Q: What does r2SCAN meta-GGA give for CrGeON in P4/mmm?
A: The closest Cr–N contact distance is 2.16 Å and the closest Ge–O contact distance is 2.16 Å.

Task: estimate the r²SCAN+U+rVV10 result for CuMn3I8 in C2/m.
Answer: closest Cu–I contact distance 2.69 Å and closest Mn–I contact distance 2.87 Å

Task: estimate the r2SCAN meta-GGA result for FeNi14Sb in P4/mmm.
Answer: shortest Ni–Ni distance 2.43 Å, closest Fe–Ni contact distance 2.52 Å and closest Ni–Sb contact distance 2.52 Å

Q: What does r2SCAN meta-GGA give for Fe2Ni3Pt2 in C2/m?
A: The closest Fe–Ni contact distance is 2.53 Å and the closest Ni–Pt contact distance is 2.56 Å.

Q: What does r2SCAN meta-GGA give for SrCo4Al8 in I4/mmm?
A: The shortest Co–Co distance is 2.49 Å, the closest Co–Al contact distance is 2.53 Å and the closest Sr–Al contact distance is 3.04 Å.

Task: estimate the r²SCAN+rVV10 result for Ba3Sr2Ir in C2/c.
Answer: closest Sr–Ir contact distance 2.97 Å and closest Ba–Ir contact distance 3.00 Å

Task: estimate the r2SCAN meta-GGA result for ScNiIrGa in I-4m2.
Answer: closest Ni–Ga contact distance 2.67 Å, closest Sc–Ir contact distance 2.67 Å and closest Sc–Ni contact distance 2.67 Å

Task: estimate the r2SCAN meta-GGA result for Pd4Cu3Al in I4/mmm.
Answer: closest Pd–Al contact distance 2.58 Å and closest Pd–Cu contact distance 2.58 Å

Q: What does r2SCAN meta-GGA give for ZrMn4Ni15 in P4/mmm?
A: The closest Mn–Ni contact distance is 2.50 Å, the shortest Ni–Ni distance is 2.50 Å and the closest Zr–Ni contact distance is 2.54 Å.

Task: estimate the r²SCAN+U result for Tl2MgNiF6 in Fm-3m.
Answer: closest Mg–F contact distance 2.03 Å, closest Ni–F contact distance 2.05 Å and closest Tl–F contact distance 2.89 Å

Q: What does r²SCAN+rVV10 give for K6HgO2 in P-31m?
A: The closest K–O contact distance is 2.60 Å and the closest K–Hg contact distance is 3.62 Å.

Task: estimate the r²SCAN+rVV10 result for KAuPaTe3 in Cmcm.
Answer: closest Au–Te contact distance 2.75 Å, closest Pa–Te contact distance 3.10 Å and closest K–Te contact distance 3.54 Å

Q: What does r2SCAN meta-GGA give for Sr2CaPaO6 in P2_1/c?
A: The closest Pa–O contact distance is 2.14 Å, the closest Ca–O contact distance is 2.30 Å and the closest Sr–O contact distance is 2.51 Å.

Task: estimate the r2SCAN meta-GGA result for Nb2Mn12P7 in P-6.
Answer: closest Mn–P contact distance 2.28 Å and closest Nb–P contact distance 2.70 Å

Task: estimate the r²SCAN+U result for Nd2Cu(SO4)2(TeO3)2 in P-1.
Answer: closest S–O contact distance 1.46 Å, closest Te–O contact distance 1.89 Å, closest Cu–O contact distance 1.95 Å and closest Nd–O contact distance 2.39 Å

Q: What does r²SCAN+rVV10 give for AgAl5Te8 in C2?
A: The closest Al–Te contact distance is 2.57 Å and the closest Ag–Te contact distance is 2.75 Å.

Q: What does r2SCAN meta-GGA give for BaCeNi2As2 in P-3m1?
A: The closest Ni–As contact distance is 2.40 Å, the closest Ce–Ni contact distance is 2.99 Å and the closest Ba–As contact distance is 3.37 Å.

Task: estimate the r²SCAN+rVV10 result for TlYbInTe3 in Cmcm.
Answer: closest In–Te contact distance 2.77 Å, closest Yb–Te contact distance 3.16 Å and closest Tl–Te contact distance 3.51 Å

Q: What does r²SCAN+rVV10 give for Fr2YbAgCl6 in Fm-3m?
A: The closest Yb–Cl contact distance is 2.60 Å, the closest Ag–Cl contact distance is 2.69 Å and the closest Fr–Cl contact distance is 3.74 Å.

Q: What does r2SCAN meta-GGA give for Ta3Nb2Mo in P21/m?
A: The closest Ta–Mo contact distance is 2.77 Å, the closest Nb–Mo contact distance is 2.78 Å, the shortest Nb–Nb distance is 2.81 Å and the shortest Ta–Ta distance is 2.81 Å.

Q: What does r²SCAN+rVV10 give for Ag2PbNpCl8 in P-1?
A: The closest Ag–Cl contact distance is 2.49 Å, the closest Np–Cl contact distance is 2.58 Å and the closest Pb–Cl contact distance is 2.83 Å.

Task: estimate the r2SCAN meta-GGA result for Sn2Ta2O7 in Fd-3m.
Answer: closest Ta–O contact distance 1.99 Å and closest Sn–O contact distance 2.30 Å

Task: estimate the r2SCAN meta-GGA result for BaMg2N2 in P-3m1.
Answer: closest Mg–N contact distance 2.20 Å and closest Ba–N contact distance 2.90 Å

Task: estimate the r2SCAN meta-GGA result for V3Rh7 in C2/m.
Answer: closest V–Rh contact distance 2.57 Å

Q: What does r2SCAN meta-GGA give for Ti4V9Al11 in Cmmm?
A: The closest Ti–V contact distance is 2.59 Å, the shortest Al–Al distance is 2.68 Å and the shortest V–V distance is 2.72 Å.

Task: estimate the r²SCAN+rVV10 result for Na2ZrGeTe4 in P2/m.
Answer: closest Zr–Te contact distance 2.90 Å, closest Ge–Te contact distance 2.94 Å and closest Na–Te contact distance 3.17 Å

Q: What does r2SCAN meta-GGA give for Pt6AlGe in P4/mmm?
A: The closest Pt–Al contact distance is 2.74 Å, the shortest Pt–Pt distance is 2.74 Å and the closest Pt–Ge contact distance is 2.76 Å.

Task: estimate the r²SCAN+rVV10 result for USn2Se4 in Pbam.
Answer: closest Sn–Se contact distance 2.74 Å and closest U–Se contact distance 2.82 Å

Q: What does r2SCAN meta-GGA give for MoCr2Ga in P4_2/mmc?
A: The shortest Cr–Cr distance is 2.38 Å, the shortest Mo–Mo distance is 2.43 Å and the closest Cr–Ga contact distance is 2.68 Å.

Q: What does r2SCAN meta-GGA give for Ni5Al3Si2 in Cmcm?
A: The closest Ni–Si contact distance is 2.35 Å and the closest Ni–Al contact distance is 2.38 Å.

Q: What does r2SCAN meta-GGA give for Cs4CmO5 in I4?
A: The nearest-neighbour distance d(Cm–O) is 2.04 Å and the closest Cs–O contact distance is 2.93 Å.

Task: estimate the r2SCAN meta-GGA result for Ag3ZnIn in P-1.
Answer: closest Ag–Zn contact distance 2.65 Å and closest Ag–In contact distance 2.91 Å